Calculated properties

r²SCAN run on amorphous indium-gallium oxide (1:5 In:Ga), O atom (bonded to 3 Ga; 1.96 Å from the defect) at interstitial H (charge +1; as a hydroxyl; nearest metals Ga at 2.4 Å, Ga at 2.5 Å, Ga at 2.6 Å, Ga at 2.8 Å and Ga at 3.1 Å) (remark: not checked against measurements; a learned potential made the glass; includes a lasting rearrangement of the glass; without the cell's charged background, about 0.2 eV higher per unit of positive charge; with the core hole its sign may differ) finished: initial-state O 1s binding-energy shift (relative to its element's mean in the defect-free film) = 0.52 eV, initial-state O 1s binding-energy shift (relative to the same atom without the defect) = 0.11 eV
LAK on r²SCAN geometries run on non-crystalline In–Ga–Zn oxide with [In]:[Ga]:[Zn] = 2:1:2, In atom (with a share of the trapped electrons; neighbours O at 2.09, 2.12, 2.19 and 2.22 Å; nearest metal In at 2.87 Å; 4.29 Å from the defect) at interstitial H (charge -1; as a hydroxyl; nearest metals Zn at 2.5 Å, In at 2.8 Å, In at 3.0 Å, In at 3.1 Å and Zn at 3.2 Å) (remark: such values missed their lab check, which had only other elements; a learned potential made the glass; metals trap two of the electrons, and in HSE06 such forms are almost never as stable as charge +1) finished: quadrupole coupling C_Q of ¹¹⁵In = 128 MHz, field-gradient asymmetry η = 0.37
HSE06 run on missing O atom with F added near the SiO2/4H-SiC(11-20) interface, 0.6 Å into the amorphous SiO2 from interface 1 (remark: one site in one model) finished: net spin moment (charge state 0) = 1 μB, length of the F atom's shortest bond, to Si (charge state 0) = 1.598 Å, intrinsic atomic orbital (IAO) charge of the F atom (charge state 0) = -0.51 e, largest Hirshfeld spin of one atom, on Si (charge state 0) = 0.48 μB
HSE06 run on MgO (space group Fm-3m), Hf on Mg's site, net spin 0 μB at charge +2 and 1 μB at charge +1 (remark: such values missed their lab check) finished: relaxation energy (charge +2, from the geometry of charge +1) = 1.30 eV, Huang Rhys factor (charge +2, from the geometry of charge +1) = 16, effective phonon energy (charge +2, along the +2/+1 configuration coordinate) = 78 meV, effective phonon energy (charge +1, along the +2/+1 configuration coordinate) = 76 meV, emission width at 0 K (hole capture at charge +1) = 0.75 eV
rev-vdW-DF2 run on OH on Se's site in free-standing monolayer SnSe (puckered) finished: most stable charge with Fermi level in mid gap = 1 e
HSE06 on r²SCAN geometries run on amorphous gallium-zinc oxide (5:1 Ga:Zn), Ga atom (neighbours O at 1.90, 1.92, 1.94 and 2.05 Å; H at 1.60 Å; nearest metal Ga at 2.80 Å; 1.6 Å from the defect) at two interstitial H from a split H2 (charge 0; as one H on metal and a hydroxyl; the metals nearest to either H are Ga at 1.6 Å, Ga at 2.4 Å, Ga at 2.5 Å, Zn at 2.8 Å and Ga at 3.0 Å) (remark: such values missed their lab check; a learned potential made the glass) finished: quadrupole coupling C_Q of ⁷¹Ga = 20.5 MHz, field-gradient asymmetry η = 0.62
r²SCAN+rVV10 run on polar o-ZrO2 with 12.5% of the cations replaced by Sc and 3.12% of the O sites left vacant as compensation, (001) film at +2% biaxial strain, one quasi-random Zr28Sc4O62 cell, uniform polarization reversal through the tetragonal structure (remark: not checked against measurements; the polar phase is strongly distorted; probably an upper bound; the tetragonal structure is distorted) finished: switching barrier = 16.0 meV per formula unit
DD-r²SCAN run on wurtzite gallium nitride, Sc–Be complex (Sc_{Ga}–Be_{Ga}), net spin 1 μB at charge 0 and 0 μB at charge -1 (remark: from an extrapolated curve; such values missed their lab check) finished: relaxation energy (charge 0, from the geometry of charge -1) = 1.12 eV, Huang Rhys factor (charge 0, from the geometry of charge -1) = 29
r²SCAN+rVV10 run on Ge(110):H (1 H per top Ge), etch step (*Ge)(*GeH)2Ge• + CCl4(g) → (*Ge)(*GeH)2GeCl + CCl3(g) (the dangling bond taking Cl from CCl4), 1.36 nm² cell (remark: its k-points omit Γ, so the gap may be too wide) finished: highest occupied level of the slab (before the step, relative to vacuum) = -4.88 eV, lowest unoccupied level of the slab (before the step, relative to vacuum) = -4.07 eV, highest occupied level of the slab (after the step, with any gaseous product gone, relative to vacuum) = -5.20 eV
r²SCAN run on P in place of Sc at the Al3Sc(111) / TaN(0001) (WC-type, Ta-terminated) coincidence interface, one solute atom per 0.87 nm², matched at 1:4 surface cells, rotated by 0°, TaN strained by -1.6% and -1.6% (remark: not checked against measurements; an idealized interface, with no sites tried inside the TaN) finished: segregation energy from a substitutional site in bulk Al3Sc (negative if bound) (most stable site) = -1.29 eV
r²SCAN ΔSCF on r²SCAN+rVV10 geometries run on TaN(100) (cubic, clean, distorted), N atom (bonded to H and 2 C, and to Ta of the surface) of intact adsorbed HNMe2, coverage 0.65 per nm² (remark: its lab check passed, but had no case like this; the thin slab distorts; the surface is metastable, as it has a lower form; the slab is probably too thin, so it may be 0.4 eV off) finished: core-level N 1s binding energy (from the Fermi level, calibrated to one measured line) = 401.19 eV, core-level N 1s binding-energy shift (relative to the substrate's own line) = 2.77 eV, initial-state part of the N 1s shift (relative to the substrate's own line) = 0.92 eV, final-state (screening) part of the N 1s shift (relative to the substrate's own line) = 1.85 eV
r²SCAN+rVV10 run on clean (0001) surface of cobalt, band of the Co-S stretch of S bonded to C and three Co (mixed with the skeletal bend at S bonded to C and three Co; skeletal bend at Co bonded to 9 Co and S; the higher in wavenumber of 2 such; one mode per cell) at the reacting site after the step EtSH → SEt* + H* (EtSH dissociates at a bond to H), 0.8 nm² cell (remark: the product may have lower forms) finished: mean length of the stretching bonds = 2.224 Å, Cartesian force constant between the bond's two atoms (along the bond) = 5.2 eV/Å², share of the named motion in the band = 23 %